formula; symmetry; system; method; remark; result; measured
BaRu2GeAs; I4mm; -; HSE; -; bulk modulus B0 74 GPa; -
Mg2Hg2S3Te; Cmmm; -; PET-OMat-S (machine-learned potential); -; bulk modulus B0 61 GPa; -
K3Na6AsP2; Immm; -; GGA-PBEsol; -; "polycrystalline P-wave velocity 4.335 km/s; polycrystalline transverse sound velocity 2.504 km/s; elastic Debye temperature θD 288.9 K"; -
Sn2ZnMgAs4; I-4, no. 82; +2% biaxial strain parallel to (100); r²SCAN; -; "unit-cell parameter c 12.14 Å; ρ 4.834 g/cc; average nearest-neighbour interatomic distance 2.546 Å; distance from zinc to the closest atom in its first coordination shell 2.496 Å; longest Zn bond length in the first coordination shell 2.498 Å; strain perpendicular to the (100) plane -2.226 %"; -
Zn2PdNiAs2; P-4m2, no. 115; +1.5% axial strain in the [100] direction; DFT-LDA; -; D(E) averaged from about 0.2 eV below to about 0.2 eV above EF 0.342 states/eV per atom; -
Mg2Au2Sr3P4; P-3m1, no. 164; -; GGA-PBEsol; -; lowest ω_opt(Γ) (< 0 if imaginary) 47.01 1/cm; -
AlScN2; P-3m1, no. 164; -; DFT-LDA; -; computed VBM–CBM gap 0.22 eV; -
antiperovskite SnBa3O; -; -; GGA-PBEsol; -; formation energy -1.51 eV atom⁻¹; -
Ga4P3As; P-43m; on the lattice of Ga4P3Sb; SOGGA11-X; -; computed minimum direct energy gap 3.451 eV; -
AlGa4N4P; R3m, no. 160; -; HSE; -; computed VBM–CBM gap 0.00 eV; -
LiMgLaPd2; I-4m2; +1.6% uniaxial strain along [100]; HSE; -; volume 20.7 Å3/atom; -
BaMo2O4; Cmcm; -; GGA-PBEsol; -; "D(E) averaged from about 0.4 eV below to about 0.4 eV above EF 0.314 states/eV per atom; VRH shear modulus G 104.5 GPa; VRH-averaged elastic modulus E 267.6 GPa; ω_max(Γ) of the simulation cell 590.3 1/cm; polycrystalline Poisson's ratio ν (Hill average) 0.281; polycrystalline P-wave velocity 6.691 km/s"; -
AlNiSc2; P4/mmm, no. 123; -; HSE; -; "D(E) averaged from about 0.2 eV below to about 0.2 eV above EF 0.375 states/eV per atom; ⟨vF⟩ 5.315 10⁵ m/s"; -
BiMgNaO4; I-4, no. 82; at a pressure of 20 GPa; r²SCAN; without LO-TO splitting; highest-frequency Γ mode without LO–TO splitting 671 1/cm; -
Rb2O; P63/mmc, no. 194; -; WC; doubtful: it includes the strain energy of another functional's geometry; formation energy -0.96 eV atom⁻¹; Rb2O (antifluorite, Fm-3m): formation enthalpy -330 kJ/mol (298 K)
K4RbCsTe2H2; I4/mmm, no. 139; uniaxially strained by -4.5% along [110], zero transverse strain; AK13; -; computed minimum direct energy gap 4.717 eV; -
GaOsNbBe; F-43m, no. 216; -; LAK; -; formation energy -0.24 eV atom⁻¹; -
InScN2; R3m, no. 160; -; AM05; -; computed minimum direct energy gap 1.282 eV; -
wurtzite BeS; -; -; HSEsol; -; lowest ω_opt(Γ) (< 0 if imaginary) 163.5 1/cm; -
chalcopyrite ZnSiN2; -; -; HISS; -; bulk modulus B0 232 GPa; -
Sc3PtO; Pm-3m; -; SCAN; -; D(E) averaged from about 0.2 eV below to about 0.2 eV above EF 1.096 states/eV per atom; -
V4SiGe3; R3, no. 146; -; DFT-LDA; doubtful: it includes the strain energy of another functional's geometry; formation energy -0.36 eV atom⁻¹; -
ScLuAs2O8; I-4m2, no. 119; [001], [100] shear strain component = +1.5%; PET-MAD-S 1.6 (machine-learned potential); -; "energy relative to the unstrained structure 0.662 meV per atom; shear stress 1.174 GPa"; -
Mn2PdGe; P4/mmm; -; HSE; -; formation energy -0.40 eV atom⁻¹; -